Relaxed structures from a DFT study of interstitial Li at the In core of the 90° Shockley partial in InP (F-43m)

They can include metastable forms and reference structures, such as a clean host or a free molecule. Learned potentials proposed many of the starting structures, and made any amorphous part.

The defect in the dipole's cell (In288LiP288, charge +2, net moment 1 μB), relaxed in r2SCAN:
577
Lattice="20.4103 -20.5032 0.021 22.9027 20.5032 -0.0398 0 0 16.707" pbc="T T T"
P 11.416 -10.669 0.023
P 21.138 -7.263 0.003
P 28.302 -7.258 0
In 8.949 -6.388 0.017
In 23.547 -6.399 -0.001
In 30.702 -6.425 0.023
P 30.781 -3.861 0.009
P 37.693 -3.926 -0.002
P 8.854 -3.826 0.02
P 23.695 -3.838 -0.005
In 3.964 -2.986 0.005
In 18.936 -2.99 -0.005
P 3.567 -0.439 0.036
P 36.878 2.937 -0.008
P 22.07 2.99 -0.011
In 17.403 3.916 -0.012
In 24.49 3.867 -0.013
P 24.598 6.422 -0.007
P 31.882 6.36 0.039
P 17.446 6.453 0.002
In 34.306 7.249 -0.007
In 19.842 7.291 -0.006
In 27.02 7.265 -0.001
P 12.649 9.808 -0.014
P 19.844 9.838 0.003
P 27.052 9.827 -0.006
In 15.046 10.639 0.031
In 22.24 10.698 -0.01
In 29.471 10.678 0.007
P 29.438 13.243 -0.014
P 22.184 13.255 -0.016
In 17.393 14.031 -0.005
In 24.588 14.105 -0.022
In 19.638 17.495 -0.033
In 8.164 0.438 0.071
In 31.867 3.781 0.113
P 15.006 13.183 0.088
In 14.582 0.598 0.188
In 33.184 -3.083 0.288
P 33.933 -0.613 0.902
In 12.082 0.593 1.415
P 36.006 -0.627 1.741
P 12.755 -3.71 1.941
In 12.67 -6.304 2.038
P 30.05 -0.496 2.006
In 25.39 0.447 1.989
In 40.853 0.45 2.031
P 11.437 3.067 2.018
In 6.724 3.914 2.038
In 13.828 3.995 2.004
In 9.047 7.311 2.028
In 23.224 17.511 2.047
P 22.854 20.06 2.03
P 17.625 -17.506 2.086
In 20.033 -16.647 2.09
P 19.912 -14.094 2.09
P 27.076 -14.051 2.069
In 15.028 -13.266 2.097
In 22.314 -13.238 2.088
P 15.035 -10.685 2.093
P 22.285 -10.683 2.087
P 29.445 -10.661 2.076
In 31.858 -9.886 2.089
In 10.214 -9.77 2.117
In 17.463 -9.827 2.095
In 24.682 -9.818 2.087
P 31.844 -7.353 2.093
P 17.518 -7.259 2.098
P 24.72 -7.265 2.086
P 10.232 -7.179 2.105
In 19.945 -6.407 2.092
In 27.118 -6.416 2.084
P 27.226 -3.86 2.075
P 5.218 -3.823 2.106
P 20.1 -3.845 2.096
In 36.514 -3.139 2.102
In 15.294 -2.957 2.053
In 22.527 -2.969 2.079
In 29.622 -3.036 2.093
In 7.638 -2.933 2.141
P 15.938 -0.467 2.085
P 22.946 -0.428 2.055
In 4.761 0.433 2.131
In 18.311 0.425 2.102
P 4.378 2.977 2.069
P 18.506 2.983 2.081
P 25.708 2.994 2.061
In 35.544 3.72 2.079
In 28.164 3.826 2.072
In 20.907 3.859 2.084
P 35.507 6.318 2.068
P 21.005 6.413 2.085
P 28.242 6.393 2.081
P 13.849 6.508 2.082
In 30.676 7.237 2.132
In 16.263 7.285 2.09
In 23.408 7.283 2.084
P 16.249 9.822 2.115
P 23.435 9.841 2.082
P 30.705 9.82 2.096
In 18.642 10.672 2.093
In 25.847 10.696 2.081
P 18.587 13.221 2.094
P 25.809 13.258 2.071
In 20.973 14.09 2.075
In 28.224 14.118 2.077
P 20.838 16.645 2.056
In 34.226 -6.532 2.223
P 7.214 -0.392 2.254
P 33.034 2.885 2.25
P 34.165 -3.996 2.41
In 32.352 0.418 2.651
P 12.35 -0.383 3.86
P 39.569 -0.435 4.049
In 28.829 0.43 4.038
In 37.087 0.429 3.989
In 11.632 -2.889 4.095
P 26.442 -0.437 4.13
In 1.122 0.434 4.147
Li 12.514 2.158 4.071
P 14.918 2.954 4.12
P 36.851 2.972 4.148
P 7.847 3.094 4.142
In 39.289 3.84 4.128
In 10.186 4.009 4.118
P 10.248 6.523 4.121
P 24.433 16.645 4.14
In 19.638 17.528 4.132
P 21.221 -17.519 4.18
In 23.613 -16.654 4.183
P 16.276 -14.103 4.179
P 23.501 -14.103 4.179
In 18.695 -13.247 4.178
In 25.888 -13.239 4.175
P 11.421 -10.681 4.195
P 18.677 -10.687 4.177
P 25.851 -10.692 4.175
In 28.243 -9.858 4.17
In 13.833 -9.772 4.173
In 21.089 -9.831 4.176
P 21.14 -7.272 4.175
P 28.247 -7.321 4.175
P 13.861 -7.183 4.155
In 30.659 -6.586 4.187
In 16.314 -6.375 4.183
In 23.545 -6.403 4.173
In 9.028 -6.247 4.195
P 30.64 -4.065 4.166
P 37.703 -3.9 4.203
P 16.436 -3.807 4.192
P 23.686 -3.847 4.167
P 9.062 -3.628 4.2
In 3.93 -2.998 4.183
In 18.908 -2.972 4.179
In 26.091 -2.983 4.162
P 3.526 -0.454 4.168
P 19.368 -0.438 4.236
In 14.82 0.321 4.193
In 21.802 0.437 4.176
P 29.356 2.949 4.183
P 22.088 2.988 4.165
In 17.334 3.843 4.162
In 24.509 3.859 4.154
P 17.404 6.394 4.18
P 24.616 6.421 4.164
P 31.879 6.352 4.243
In 34.309 7.233 4.163
In 12.656 7.306 4.171
In 19.809 7.253 4.173
In 27.036 7.281 4.166
P 12.641 9.838 4.175
P 19.826 9.806 4.177
P 27.079 9.85 4.164
In 15.053 10.625 4.212
In 22.223 10.677 4.17
In 29.501 10.728 4.175
P 22.171 13.234 4.163
P 29.508 13.313 4.158
In 17.395 14.049 4.188
In 24.572 14.089 4.157
In 31.85 3.772 4.333
P 15.026 13.16 4.265
In 8.316 0.578 4.374
In 32.926 -3.12 4.49
P 32.252 -0.632 5.128
In 10.761 0.513 5.699
P 30.173 -0.629 5.949
P 36.125 -0.499 6.134
In 40.813 0.434 6.145
In 29.583 -3.123 6.239
In 25.358 0.461 6.248
P 11.419 3.023 6.151
In 20.896 3.844 6.248
In 28.129 3.856 6.244
P 13.836 6.429 6.24
In 9.049 7.304 6.227
P 25.799 13.239 6.242
In 20.97 14.094 6.248
In 28.212 14.094 6.239
P 20.83 16.652 6.224
In 23.217 17.52 6.225
P 22.845 20.07 6.19
P 17.598 -17.517 6.261
In 20.013 -16.659 6.267
P 19.9 -14.103 6.27
P 27.077 -14.062 6.274
In 15.07 -13.222 6.268
In 22.305 -13.247 6.269
P 15.051 -10.653 6.258
P 22.276 -10.691 6.268
P 29.446 -10.662 6.262
In 31.853 -9.865 6.289
In 10.216 -9.774 6.28
In 17.479 -9.817 6.264
In 24.673 -9.828 6.263
P 17.53 -7.256 6.259
P 24.706 -7.276 6.265
P 31.844 -7.33 6.299
P 10.231 -7.183 6.277
In 19.955 -6.407 6.263
In 27.107 -6.445 6.267
In 12.668 -6.304 6.262
P 5.195 -3.853 6.26
P 27.19 -3.893 6.262
P 20.106 -3.849 6.259
P 12.74 -3.708 6.271
In 22.531 -2.977 6.259
In 36.507 -3.046 6.275
In 7.6 -2.935 6.264
In 15.257 -2.938 6.309
P 6.968 -0.444 6.309
P 22.948 -0.437 6.268
In 4.601 0.426 6.289
In 18.149 0.429 6.317
P 4.37 2.982 6.256
P 18.482 2.976 6.256
P 25.688 3.005 6.254
In 35.638 3.844 6.278
In 6.731 3.897 6.26
In 13.84 3.89 6.259
P 20.999 6.402 6.258
P 28.232 6.415 6.262
P 35.557 6.404 6.253
In 16.239 7.258 6.274
In 23.406 7.268 6.251
In 30.663 7.263 6.306
P 16.241 9.801 6.297
P 23.432 9.827 6.255
P 30.7 9.838 6.27
In 18.637 10.652 6.266
In 25.843 10.679 6.252
P 18.591 13.201 6.266
In 34.236 -6.523 6.368
P 15.688 -0.4 6.441
P 33.219 2.941 6.431
P 34.19 -3.981 6.486
In 33.845 0.466 6.821
P 10.54 -0.465 8.061
In 29.13 0.438 8.191
In 37.36 0.405 8.169
P 13.889 -7.223 8.33
In 26.102 -2.958 8.344
In 11.268 -2.936 8.271
P 39.747 -0.453 8.28
P 26.642 -0.431 8.261
In 21.765 0.441 8.339
P 36.877 2.937 8.346
P 7.938 2.98 8.309
P 22.066 2.989 8.343
P 29.391 2.978 8.311
P 15.011 3.097 8.345
In 10.281 3.919 8.274
In 24.488 3.866 8.34
In 39.289 3.854 8.324
P 24.596 6.42 8.347
P 10.258 6.453 8.291
In 34.306 7.248 8.345
In 12.659 7.268 8.329
In 19.838 7.286 8.349
P 12.648 9.802 8.338
P 27.05 9.824 8.347
In 22.237 10.693 8.343
P 29.436 13.24 8.337
P 22.18 13.25 8.337
In 17.392 14.029 8.349
In 24.583 14.1 8.33
P 24.449 16.657 8.313
In 19.637 17.494 8.321
P 21.216 -17.522 8.358
In 23.606 -16.653 8.362
P 16.278 -14.09 8.361
P 23.508 -14.097 8.358
In 18.697 -13.238 8.361
In 25.889 -13.201 8.352
P 11.416 -10.67 8.374
P 18.674 -10.677 8.358
P 25.873 -10.655 8.353
In 13.839 -9.799 8.353
In 21.087 -9.823 8.356
In 28.272 -9.81 8.35
P 21.137 -7.263 8.357
P 28.302 -7.26 8.356
In 8.945 -6.385 8.367
In 16.335 -6.407 8.354
In 23.546 -6.399 8.355
In 30.702 -6.426 8.376
P 16.486 -3.851 8.356
P 30.782 -3.861 8.362
P 37.692 -3.928 8.352
P 8.848 -3.826 8.362
P 23.695 -3.838 8.35
In 3.954 -2.99 8.355
In 18.934 -2.992 8.355
P 19.355 -0.455 8.367
P 3.522 -0.45 8.41
In 1.094 0.427 8.352
In 8.156 0.408 8.372
In 17.39 3.909 8.35
P 17.442 6.447 8.359
P 31.883 6.36 8.391
In 27.019 7.263 8.353
P 19.84 9.834 8.357
In 15.045 10.636 8.386
In 29.469 10.675 8.36
P 15.005 13.181 8.441
In 14.55 0.587 8.55
In 31.867 3.781 8.465
In 33.185 -3.083 8.642
P 33.934 -0.613 9.255
In 12.045 0.623 9.78
P 36.006 -0.628 10.095
P 12.745 -3.716 10.297
In 25.39 0.447 10.345
P 11.439 3.058 10.346
P 17.623 -17.506 10.442
In 20.031 -16.646 10.447
P 19.911 -14.094 10.446
P 27.088 -14.068 10.424
In 22.313 -13.237 10.444
P 15.034 -10.685 10.446
P 22.285 -10.683 10.442
P 29.45 -10.679 10.429
In 31.858 -9.89 10.441
In 17.462 -9.829 10.449
In 24.682 -9.819 10.442
P 31.844 -7.356 10.446
P 24.721 -7.266 10.44
In 19.945 -6.409 10.447
In 27.119 -6.418 10.439
In 12.668 -6.306 10.391
P 27.227 -3.861 10.429
In 22.526 -2.97 10.434
In 29.623 -3.036 10.447
In 15.277 -2.945 10.419
P 30.051 -0.497 10.358
P 22.948 -0.429 10.414
In 40.846 0.449 10.393
P 4.399 2.978 10.422
P 18.502 2.981 10.438
P 25.707 2.994 10.415
In 35.543 3.72 10.433
In 28.164 3.825 10.425
In 6.759 3.893 10.371
In 20.901 3.855 10.438
In 13.801 3.966 10.396
P 35.506 6.318 10.421
P 21.002 6.41 10.439
P 28.241 6.392 10.434
P 13.846 6.49 10.433
In 9.064 7.288 10.379
In 16.255 7.277 10.447
In 23.405 7.28 10.437
P 23.433 9.838 10.435
P 30.704 9.818 10.449
In 18.64 10.669 10.447
In 25.844 10.693 10.434
P 18.585 13.218 10.447
P 25.806 13.255 10.423
In 20.971 14.087 10.429
In 28.221 14.112 10.427
P 20.837 16.643 10.411
In 23.222 17.509 10.402
P 22.843 20.057 10.402
In 15.027 -13.266 10.451
In 10.213 -9.774 10.468
P 17.518 -7.262 10.455
P 10.23 -7.185 10.452
P 5.213 -3.827 10.455
P 20.101 -3.848 10.453
In 36.514 -3.14 10.456
In 7.636 -2.954 10.486
P 15.864 -0.446 10.494
In 4.749 0.433 10.472
In 18.254 0.427 10.476
In 30.676 7.235 10.485
P 16.247 9.817 10.469
In 34.225 -6.534 10.576
P 7.214 -0.406 10.578
P 33.033 2.885 10.604
P 34.165 -3.998 10.764
In 32.353 0.417 11.004
P 12.194 -0.4 12.21
In 37.083 0.429 12.344
In 11.605 -2.906 12.447
P 39.564 -0.437 12.409
In 28.832 0.43 12.39
In 10.303 3.966 12.444
P 21.234 -17.518 12.532
In 23.626 -16.651 12.531
P 16.273 -14.102 12.533
P 23.507 -14.103 12.531
In 18.693 -13.248 12.532
In 25.897 -13.245 12.523
P 11.419 -10.683 12.548
P 18.676 -10.689 12.531
P 25.855 -10.698 12.527
In 28.249 -9.867 12.521
In 13.832 -9.774 12.526
In 21.088 -9.832 12.53
P 21.141 -7.274 12.529
P 28.249 -7.329 12.527
P 13.861 -7.186 12.507
In 30.66 -6.587 12.54
In 16.313 -6.375 12.538
In 23.545 -6.404 12.525
In 9.023 -6.272 12.544
P 30.64 -4.066 12.519
P 16.433 -3.809 12.545
P 23.688 -3.848 12.52
P 9.051 -3.659 12.544
In 3.937 -3.001 12.535
In 18.903 -2.972 12.533
In 26.093 -2.984 12.515
P 3.546 -0.454 12.528
P 26.447 -0.438 12.483
In 1.133 0.436 12.506
In 21.791 0.437 12.528
P 29.356 2.949 12.536
P 14.915 2.981 12.471
P 22.087 2.987 12.517
P 36.849 2.972 12.502
P 7.915 3.123 12.498
In 17.317 3.838 12.517
In 39.286 3.841 12.483
In 24.507 3.858 12.507
P 17.407 6.393 12.534
P 24.614 6.419 12.517
P 10.264 6.494 12.473
In 34.308 7.232 12.517
In 12.661 7.308 12.52
In 19.807 7.254 12.526
In 27.034 7.278 12.519
P 12.643 9.839 12.528
P 19.827 9.808 12.53
P 27.076 9.847 12.517
In 22.224 10.678 12.524
In 29.498 10.721 12.528
P 22.173 13.235 12.517
P 29.501 13.305 12.51
In 17.395 14.048 12.541
In 24.575 14.09 12.51
P 24.437 16.647 12.494
In 19.637 17.528 12.486
P 37.703 -3.901 12.557
P 19.355 -0.438 12.587
In 14.653 0.42 12.552
P 31.878 6.351 12.596
In 15.054 10.625 12.564
P 15.027 13.16 12.618
In 8.255 0.614 12.677
In 31.85 3.772 12.686
In 32.926 -3.121 12.843
P 32.253 -0.633 13.481
In 10.957 0.622 14.152
P 30.174 -0.63 14.302
P 36.122 -0.5 14.489
In 40.817 0.436 14.498
P 11.432 3.082 14.545
P 22.851 20.071 14.544
P 17.601 -17.515 14.613
In 20.017 -16.659 14.617
P 19.901 -14.103 14.622
P 27.088 -14.061 14.624
In 15.069 -13.222 14.622
In 22.305 -13.247 14.62
P 15.05 -10.654 14.612
P 22.276 -10.691 14.621
P 29.452 -10.672 14.614
In 31.854 -9.864 14.64
In 10.216 -9.779 14.635
In 17.478 -9.82 14.617
In 24.673 -9.828 14.612
P 17.531 -7.26 14.609
P 24.707 -7.276 14.616
P 10.229 -7.188 14.633
In 19.955 -6.408 14.615
In 27.108 -6.446 14.617
In 12.668 -6.313 14.616
P 20.108 -3.852 14.608
P 27.19 -3.894 14.614
P 5.206 -3.845 14.616
P 12.738 -3.718 14.615
In 29.583 -3.123 14.592
In 7.625 -2.967 14.614
In 22.532 -2.978 14.61
In 36.506 -3.046 14.629
P 22.954 -0.439 14.611
In 4.655 0.439 14.622
In 25.361 0.462 14.598
P 4.395 2.988 14.603
P 18.487 2.977 14.604
P 25.688 3.005 14.607
In 20.898 3.844 14.6
In 35.637 3.844 14.632
In 6.758 3.901 14.62
In 13.848 3.886 14.575
In 28.129 3.856 14.598
P 13.837 6.431 14.594
P 21.001 6.403 14.611
P 28.231 6.415 14.616
P 35.555 6.405 14.608
In 9.066 7.292 14.573
In 16.239 7.26 14.622
In 23.407 7.27 14.604
P 23.434 9.83 14.609
P 30.699 9.837 14.624
In 18.638 10.654 14.618
In 25.846 10.682 14.605
P 18.593 13.203 14.619
P 25.803 13.244 14.596
In 20.972 14.096 14.601
In 28.217 14.097 14.594
P 20.834 16.654 14.578
In 23.221 17.521 14.579
P 31.844 -7.329 14.652
In 34.237 -6.523 14.721
In 15.249 -2.924 14.651
P 7.062 -0.446 14.667
In 18.116 0.433 14.653
In 30.662 7.262 14.661
P 16.243 9.803 14.651
P 34.19 -3.981 14.839
P 15.639 -0.379 14.751
P 33.218 2.941 14.785
In 33.843 0.466 15.176
P 10.529 -0.472 16.428
In 29.13 0.438 16.544
In 37.36 0.406 16.521
In 11.277 -2.954 16.615
P 39.746 -0.453 16.63
P 26.642 -0.431 16.613
In 10.27 3.94 16.635
P 21.221 -17.522 16.704
In 23.61 -16.653 16.709
P 16.278 -14.09 16.714
P 23.51 -14.098 16.707
In 18.698 -13.238 16.713
In 25.888 -13.196 16.697
P 18.674 -10.677 16.711
P 25.873 -10.651 16.701
In 13.84 -9.801 16.708
In 21.088 -9.823 16.709
In 28.273 -9.808 16.696
P 13.89 -7.225 16.685
In 16.336 -6.407 16.701
P 16.488 -3.851 16.69
In 26.102 -2.958 16.696
P 19.364 -0.454 16.685
In 1.123 0.429 16.692
In 21.773 0.442 16.677
P 7.931 2.998 16.693
P 29.391 2.978 16.664
P 15.024 3.108 16.676
In 39.291 3.855 16.676
P 10.258 6.468 16.664
In 12.662 7.275 16.677
P 24.457 16.663 16.667
